compound, space group, case, method, result, expt.
TaWS2Se2, -, isolated sheet, PW91, electronic DOS in a window of about ±0.2 eV centered on the Fermi energy 0.462 states/eV per atom, -
CdGeBr6, -, isolated sheet, PBEsol, mean nearest-neighbour (NN) spacing 2.527 Å; out-of-plane distance between the outermost atoms 2.955 Å; unit-cell parameter a 6.661 Å; average Br-site bond length (2 nearest neighbors) 2.621 Å, -
ordered Ge0.25Si0.75O2, "Fmm2, No. 42", -, HSE06@PBE, calculated bandgap 6.71 eV, -
tungstenite (WS2), "P63/mmc, No. 194", -, HSE06, calculated bandgap 1.54 eV, "band gap = 1.35 eV (2H, bulk)"